First-principles data

FePd7 in I4/mmm, neutral Fe-on-Pd antisite (next to 4 Fe and 8 Pd), 32-atom cell by PBEsol => density of states N(E) averaged over approximately EF ± 0.4 eV 1.075 states/eV per atom, DOS spin polarization near EF -18.09 %, total magnetization of the cell 23.71 Bohr magnetons, maximum local spin moment 3.285 Bohr magnetons
VSn2Pt2Se10 in P-3m1 by r²SCAN+D3(BJ) => density of states N(E) averaged over approximately EF ± 0.4 eV 0.266 states/eV per atom, DOS spin polarization near EF 52.90 %, maximum local spin moment 1.707 Bohr magnetons
SnZn3Pt4Ca2 in P-4m2, Al-on-Zn substitution (Al_{Zn}) (5-fold site), sublattice concentration 1/12 by HISS => density of states N(E) averaged over approximately EF ± 0.4 eV 0.273 states/eV per atom
GaAuCa2 in Fm-3m, Al-on-Ga substitution (Al_{Ga}), sublattice concentration 1/8 by HSE06 => density of states N(E) averaged over approximately EF ± 0.4 eV 0.484 states/eV per atom
Cu2La2P3 in P-1, S-on-P substitution (S_{P}) (8-fold site), sublattice concentration 1/12 by LDA => density of states N(E) averaged over approximately EF ± 0.4 eV 0.280 states/eV per atom
Al3Ag5Sr2 in C222, Cd-on-Ag substitution (Cd_{Ag}) (site 4 of 4), sublattice concentration 1/15 by mBEEF => density of states N(E) averaged over approximately EF ± 0.4 eV 0.332 states/eV per atom
Ir2LaB2N in I4/mmm, S-on-N substitution (S_{N}), sublattice concentration 1/5 by HSE06 => density of states N(E) averaged over approximately EF ± 0.4 eV 0.110 states/eV per atom
Cu4HfMg in F-43m, Pt-on-Cu substitution (Pt_{Cu}), sublattice concentration 1/16 by HSE12s => density of states N(E) averaged over approximately EF ± 0.4 eV 0.357 states/eV per atom